Calculated properties

ωB97M-V/SMD//B3LYP-D4 run on Si–N bond cleavage in the silicon nitride cluster model Si(NHSiH3)(OH)2-NHSiH3 by F⁻ with NH4⁺ in aqueous solution, associative reaction path, 1 M etchant as a preformed complex, 3 added explicit waters (remark: this method missed its lab check) finished: Gibbs free energy of the product complex relative to the separated reactants at 25 °C = -5.3 kJ/mol
ωB97M-V/C-PCM//B3LYP-D4 run on cleavage of the Si–Si bond in the Si cluster model Si(OH)3-SiH(SiH3)2 by aqueous HF2⁻, 3 extra explicit H2O, [etchant] = 1 M, associative pathway (remark: this method missed its lab check) finished: Gibbs free energy of the product complex relative to the separated reactants at 25 °C = -102.0 kJ/mol
LC-ωPBE-D3(BJ)/SMD//B3LYP-D4 run on NH4⁺-assisted cleavage by F⁻ of the Si–Ge bond in a SiH2(OH)-GeH3 cluster representing SiGe in water, associative reaction path, 1 M etchant as a preformed complex, 3 added explicit waters (remark: this method missed its lab check) finished: Gibbs free energy of the product complex relative to the separated reactants at 25 °C = -55.3 kJ/mol
r2SCAN-D4/SMD//B3LYP-D4 run on aqueous Si–Ge oxidation reaction between H2SO5 and the SiH(GeH3)(OH)–GeH3 molecular cluster model of SiGe, stepwise oxidation mechanism, with 3 additional explicit waters, etchant as a preformed complex at 1 M (remark: this method missed its lab check) finished: Gibbs free energy of the product complex relative to the separated reactants at 25 °C = -433.8 kJ/mol
ωB97M-V/SMD//B3LYP-D4 run on HF2⁻-induced cleavage of the Si-C bond of SiF3-C2H5 in water (cluster model of an as-deposited or plasma-treated low-k film), 3 extra explicit H2O, [etchant] = 1 M, associative pathway (remark: this method missed its lab check) finished: Gibbs free energy of the product complex relative to the separated reactants at 25 °C = -99.1 kJ/mol
ωB97M-V/C-PCM//B3LYP-D4 run on the aqueous cleavage of the Si-O bond of Si(OSiH3)(OH)2-OH (a cluster model of SiO2) by HF with H3PO4, 3 further explicit waters, etchant at 1 mol/L, its parts already together, associative path (remark: this method missed its lab check) finished: Gibbs free energy of the product complex relative to the separated reactants at 25 °C = 14.1 kJ/mol
ωB97M-V/C-PCM//B3LYP-D4 run on aqueous cleavage of the Zn-O bond of Zn(OH)(H2O)2-OSn(OH)3 (a cluster model of an oxide of In, Ga, Zn or Sn, such as IGZO or ITO) by acid hydrolysis with H3O⁺, hydrolytic pathway, 1 M etchant, 3 added explicit waters (remark: this method missed its lab check; includes the metal's uptake of water; the metal may hold too few waters; forms with a further bridge, which can be much lower, were left out) finished: Gibbs free energy of the product complex relative to the separated reactants at 25 °C = -131.4 kJ/mol
LC-ωPBE-D3(BJ)/SMD//B3LYP-D4 run on Ge–Ge bond cleavage by water in the Ge cluster model Ge(OH)2F-GeH3 in the aqueous phase, associative reaction in pure water with 3 more waters included explicitly (remark: this method missed its lab check; a structure keeps a stray imaginary mode) finished: Gibbs free energy of the product complex relative to the separated reactants at 25 °C = 26.1 kJ/mol